Q: What does RPBE//r2SCAN+rVV10 give for the etch step (*C)3SiH + HF(g) + H2O(g) → (*C)3SiF + H2(g) + H2O(g) (HF replacing H, with H2O as the proton's relay) on hydrogen-terminated 4H-SiC(0001) with one Si-H bond per top-layer Si atom (supercell cross-section 0.98 nm²) (remark: not checked against measurements; on the hexagonally stacked one of this polytype's two terraces)?
A: The co-adsorption energy of both molecules before reaction (negative if bound) is -0.28 eV, the reaction energy (from the separated reactants to the separated products) is -1.12 eV, the reaction energy (from the separated reactants to the adsorbed products, before desorption) is -1.14 eV and the desorption energy of both gaseous products is 0.02 eV.

Task: estimate the harmonic transition-state theory on rev-vdW-DF2 result for surface decomposition of SiF3* to SiF2* + F* on the Si termination of Mo3Si(110) (remark: this method missed its lab check on barriers).
Answer: log10 of the forward rate constant in s⁻¹ (200 °C) 8.0, log10 of the forward rate constant in s⁻¹ (300 °C) 8.8, log10 of the forward rate constant in s⁻¹ (400 °C) 9.4 and log10 of the backward rate constant in s⁻¹ (300 °C, per site at unit coverages) 11.7

Task: estimate the DD-RSH-CAM result for a Si_O center in A-lanthanum sesquioxide (2d site (4 La, 3 O neighbours, ⟨d⟩ = 2.60 Å)) (remark: r2SCAN misplaces the host's 4f levels; the host's gap may be too wide).
Answer: transition level above valence band (+4/0) 4.49 eV, transition level below conduction band (+4/0) 1.80 eV, transition level above valence band (0/-2) 4.62 eV and transition level below conduction band (0/-2) 1.66 eV

Q: What does r²SCAN give for an In atom (bonded to 4 O and 1 H; to 5 O without the defect; 2.05 Å from the defect) at an O vacancy holding one H (charge +1; as H on metal; the missing O was bonded to 2 In and 2 Zn; nearest metals Zn at 1.8 Å, Zn at 1.9 Å, In at 2.0 Å, In at 2.6 Å and In at 3.7 Å) in amorphous In-Ga-Zn oxide (In:Ga:Zn = 4:2:3) (remark: such values missed their lab check, which had only other elements; a learned potential made the glass; the sign means little, as η is near 1)?
A: The quadrupole coupling C_Q of ¹¹⁵In is -333 MHz and the field-gradient asymmetry η is 0.91.